Simulation summary

crystal & space group & theory & remark & energy relative to the composition-weighted average of Hf$_3$MnN and Hf$_3$VN in their Cmcm forms [meV/atom] \\
\hline
Hf6MnVN2 & Amm2 & HSE06 & doubtful: the cell and its end members may not have kept one structure & -229.4 \\